| Compound | Functional | Minimum adsorbate–surface Sc–Al distance [Å] | Minimum Sc(ads)-Sc(surf) bond distance [Å] | Minimum adsorbate–surface C–Al distance [Å] | Minimum adsorbate–surface C–Sc distance [Å] | Minimum adsorbate–surface N–Sc distance [Å] | Largest C-H bond length inside the adsorbate [Å] |
|---|---|---|---|---|---|---|---|
| Sc(CH3NCH2) adsorbate on the Al/Sc-terminated Al3Sc(111) facet | rev-vdW-DF2 | 2.70 | 3.22 | 2.21 | 2.51 | 2.23 | 1.11 |